DFT results

Within r²SCAN+rVV10, C5H9NO2 (space group P212121) is found to have an electron mass parallel to the a-axis of 3.1 m_e, a m$_{e}$* along b of 3.9 m_e and an electron mass parallel to the c-axis of 44 m_e. V7Mo3Cr2 (space group I4/mmm) was studied in DFT (r2SCAN), where its C$_{abs}$/V of a small sphere in water (400–700 nm) equals 9.4 μm²/μm³ and its C$_{abs}$/V of a small sphere in water (700–1350 nm) equals 4.3 μm²/μm³. Within DFT (r2SCAN), Sc3IrGa3Ge2 (space group P-62m) is found to have a bare intraband plasma frequency ħω_p of 2.86 eV, a smallest principal value of unscreened ħω_p of 2.74 eV, a lowest bulk plasmon energy of 16.03 eV, a solar energy absorption of an opaque layer of 51 %, a T$_{vis}$ of a 10 nm film of 20 % and a width of the hyperbolic region of 0.00 eV. Within DFT (r2SCAN), Ge1 Pt2 Si1 (space group Pmc2$_{1}$) is found to have a mean imaginary dielectric constant ε₂ due to interband transitions at wavelengths of 800 to 2500 nm of 21. Within DFT (r2SCAN), lead tellurate (space group C2/c) is found to have an elastic stiffness constant C$_{11}$ of 212 GPa, an elastic stiffness constant C$_{12}$ of 45.8 GPa, an elastic stiffness constant C$_{13}$ of 65.5 GPa, an elastic stiffness constant C$_{22}$ of 172 GPa, an elastic stiffness constant C$_{23}$ of 72.0 GPa and an elastic stiffness constant C$_{33}$ of 151 GPa. Within DFT (r2SCAN), Cr1 Cs2 H6 Na1 (space group P$\bar{3}$m1) is found to have a shear modulus G of 7.3 GPa, a Young's modulus E of 18.0 GPa, a Poisson's ratio ν of 0.24, a density ρ of 2.94 g cm⁻³, a bulk modulus −V(∂P/∂V) of 11.6 GPa and a universal elastic anisotropy index of 2.9. C$_{14}$H$_{11}$N$_{3}$S (space group C2) was studied in r²SCAN+rVV10 shifted to the HSE06 gap, where its n(0) equals 1.90, its optical dielectric constant equals 3.61, its optical constant n at 589 nm equals 1.98, its long-wavelength Δn equals 0.094, its double refraction for 589 nm light equals 0.103 and its Abbe no. equals 14. Within r²SCAN+SOC, Na2 Pb3 S6 Th1 (space group C2/m) is found to have a spin-splitting energy ΔE (VB) of 0.00 meV, a linear spin-splitting coefficient for holes of 0.00 eV Å, a CB spin splitting of 0.00 meV and a conduction-band spin-splitting constant α of 0.00 eV Å. Within hybrid DFT (HSE06), TlPbCoCl5 (space group C2/c) is found to have a max. abs. magnetic moment per Co atom (within atomic spheres) of 2.61 μ_B. Within hybrid DFT (HSE06), O4 Ta1 Ti1 (space group P2$_{1}$/c) is found to have a max. abs. magnetic moment per Ti atom (within atomic spheres) of 0.69 μ_B. chromic sulfate (space group P2$_{1}$/c) was studied in hybrid DFT (HSE06), where its computed direct band gap equals 4.78 eV. HfSbAs (space group P4/nmm) was studied in DFT (r2SCAN), where its reflectance at 450 nm equals 49 %, its reflectance at 550 nm equals 56 %, its reflectance at 633 nm equals 56 % and its reflectance at 650 nm equals 55 %. Within DFT (r2SCAN), Al2 Mg1 Zn1 (space group I$\bar{4}$m2) is found to have an interband ε$_{2}$ at 3 eV of 8.4 and an interband ε$_{2}$ at 5 eV of 1.4. Within r²SCAN+rVV10, Ca1 K2 Pb1 Sb2 (space group Ibam) is found to have a Ca–Sb nearest-neighbor distance of 3.14 Å, a Pb–Sb nearest-neighbor distance of 3.23 Å and a K–Sb nearest-neighbor distance of 3.56 Å. Ta1 Ti1 W4 (space group Cmmm) was studied in DFT (r2SCAN), where its elastic stiffness constant C$_{11}$ equals 392 GPa, its elastic stiffness constant C$_{12}$ equals 176 GPa, its elastic stiffness constant C$_{13}$ equals 208 GPa, its elastic stiffness constant C$_{22}$ equals 382 GPa, its elastic stiffness constant C$_{23}$ equals 174 GPa and its elastic stiffness constant C$_{33}$ equals 384 GPa. Within DFT (r2SCAN), Eu1 F8 Lu2 (space group C2/m) is found to have a Eu 5d PDOS per atom integrated over occupied states of 0.6, a centroid of the occupied Eu 5d PDOS (E$_{VBM}$ = 0) of -8.42 eV, a Eu 4f PDOS per atom integrated over occupied states of 7.0, a centroid of the occupied Eu 4f PDOS (E$_{VBM}$ = 0) of -0.04 eV, a Lu 5d PDOS per atom integrated over occupied states of 0.9 and a centroid of the occupied Lu 5d PDOS (E$_{VBM}$ = 0) of -8.77 eV.